SevenNet-l3i5 (machine-learned potential) run on tetragonal NiIr in #123 (remark: doubtful: the cell and its end members may not have kept one structure) finished: energy of mixing from Ir and Ni in the Fm-3m structure = 68.45 meV/atom